Computed values

AlIn2Cu3O6(100) surface [C2/m], 21.1 Å film
functional: PBE+U+D3(BJ)
surface formation energy: 2.07 J/m²

Al2GaN3 [P3m1], Cd substituting for Al (site 1 of 4), 1 in 16
functional: DFT-PBEsol
remark: doubtful
substitution energy E_sub: 5.76 eV

VMoS2Se2 [P3m1], neutral molybdenum-site vacancy, 24-atom cell, from the pure elements
functional: PET-OMat-S (machine-learned potential)
remark: doubtful: it includes the strain energy of another functional's geometry
energy of formation: 5.37 eV

wurtzite InAs(11-20) surface [P6_3mc], 6.4 Å film
functional: DFT-PBEsol
ionisation energy: 5.25 eV
measured: InAs (F-43m): ionisation energy 5.31 eV (photothreshold)

AsSbSe3 [Pnma], neutral selenium-on-antimony antisite defect, 40-atom cell
functional: rVV10
average outward breathing displacement of the defect's nearest neighbours: -0.041 Å
maximum displacement of a host atom from its unrelaxed position: 0.250 Å

half-Heusler CdLiAs(110) surface [F-43m], 11.2 Å film
functional: PBEsol+D3(BJ)
CBM depth below vacuum: 3.93 eV

GaAlP2 [P3m1], neutral Al vacancy, 36-atom cell
functional: DFT-PBE
total spin moment per cell: 1.074 μB
largest atomic spin magnetic moment: 0.158 μB

Ba2ScCAs [P-6m2], (11-20) surface, 8.3 Å film
functional: AM05
remark: doubtful: it includes the strain energy of another functional's geometry
surface formation energy: 0.34 J/m²